Calculated properties

Task: estimate the hybrid DFT (HSE06) result for the H-decorated Ti_In defect in the near-interface region of a-Al2O3 on bixbyite In2O3(001) (in bixbyite In2O3, 3.7 Å from interface 1) (remark: one site in one model; this method missed its lab check).
Answer: Fermi-contact term A_iso for Ti-47, atom of highest spin density, q = +1 31.5 MHz

Q: What does hybrid DFT (HSE06) give for Ti on Hf's site near the interface of amorphous HfO2 on amorphous SiO2 (0.4 Å into the amorphous HfO2 from interface 2, at a site bonded to 7 O) (remark: one site in one model; this method missed its lab check)?
A: The Fermi-contact term A_iso for Ti-47, atom of highest spin density, q = -4 is 11.8 MHz.